DFT results

Task: estimate the r2SCAN+rVV10 result for a polar tetragonal (P4mm) KNbO3(001) slab between the (001) faces of two short-circuited iridium electrodes (16 cation planes thick, ending in NbO2 below and KO above, fcc Ir strained to fit the film, abrupt single-domain model, polarized toward the top interface, reached by spontaneous reversal from the opposite polarity, planes counted from the interface that the polarization points away from) (remark: not checked against measurements).
Answer: plane-resolved DOS at E = E_F in cation plane no. 13 0.0046 per eV per cation, plane-resolved DOS at E = E_F in cation plane no. 14 0.00038 per eV per cation, plane-resolved DOS at E = E_F in cation plane no. 15 0.075 per eV per cation and plane-resolved DOS at E = E_F in cation plane no. 16 0.050 per eV per cation

Task: estimate the r2SCAN+rVV10 result for a polar tetragonal (P4mm) PbTiO3(001) slab between the (001) faces of two short-circuited rhodium electrodes (16 cation planes thick, ending in TiO2 below and PbO above, fcc Rh strained to fit the film, abrupt single-domain model, polarized toward the top interface, planes counted from the interface that the polarization points away from) (remark: not checked against measurements).
Answer: plane-resolved DOS at E = E_F in cation plane no. 13 0.00088 per eV per cation, plane-resolved DOS at E = E_F in cation plane no. 14 0.0024 per eV per cation, plane-resolved DOS at E = E_F in cation plane no. 15 0.020 per eV per cation and plane-resolved DOS at E = E_F in cation plane no. 16 0.093 per eV per cation